Calculations on Ru-site Pt in marcasite-type RuSb2 (sublattice concentration 1/8) with PBEsol yield a substitutional energy of -0.40 eV. With PBE, we obtain for Y-site Ca (site 1 of 2) in ZrHfY4O10 (Amm2) (sublattice concentration 1/8) a substitutional energy of 4.01 eV. With PBEsol, we obtain for Ga-site Si in GaLaSrO4 (I4mm) (sublattice concentration 1/5) a substitutional energy of -0.90 eV. With PET-MAD-S 1.6+D3(BJ) (machine-learned potential), we obtain for Se-site P (next to 2 Pt and 1 Sn) in PtSnS2Se2 (Pm) (sublattice concentration 1/8) a substitutional energy of 0.97 eV. With PET-OMat-S+D3(BJ) (machine-learned potential), we obtain for In-site Cd (site 2 of 2) in Ga3InSe4 (P3m1) (sublattice concentration 1/6) a substitutional energy of 0.74 eV. With r2SCAN, we obtain for Mo-site Cr in RuMo (P-6m2) (sublattice concentration 1/18) a substitutional energy of 0.46 eV. With PBE, we obtain for Si-site Ga (site 2 of 4) in GeSi4C5 (P3m1) (sublattice concentration 1/16) (remark: doubtful) a substitutional energy of 2.34 eV. With r2SCAN, we obtain for Sn-site Nb in Sn2Sr3O7 (Cmcm) (sublattice concentration 1/4) a substitutional energy of -2.65 eV. With PBE, we obtain for Hf-site Ta in FeB-type HfSi (Pnma) (sublattice concentration 1/16) a substitutional energy of 0.80 eV. Calculations on W substituting for Ta (next to 6 C) in TaMoCN (P3m1) (1 in 8) with r2SCAN yield a substitutional energy of 0.51 eV. With r2SCAN, we obtain for Al-site Ge in 2H-AlN (sublattice concentration 1/18) a substitutional energy of 5.46 eV. With PBE, we obtain for Sn-site In (next to 3 Ge and 1 Si) in Sn2Ge5Si (P3m1) (sublattice concentration 1/8) (remark: doubtful: it includes the strain energy of another functional's geometry) a substitutional energy of 0.29 eV. Calculations on Se-site Sb (site 1 of 2) in Pb4SSe3 (R-3m) (sublattice concentration 1/12) with LDA yield a substitutional energy of 1.57 eV. Calculations on Ag-site Li in In4CuAg (I422) (sublattice concentration 1/4) with MACE-MPA-0 (machine-learned potential) yield a substitutional energy of -0.48 eV. With PBE, we obtain for In-site Mg in Al2ScIn3N6 (P31m) (sublattice concentration 1/9) a substitutional energy of -0.30 eV. Calculations on Cl substituting for O (next to 1 Ga) in ZnTlGaO4 (R3m) (1 in 16) with PBE+D4 (remark: doubtful: it includes the strain energy of another functional's geometry) yield a substitutional energy of 2.15 eV.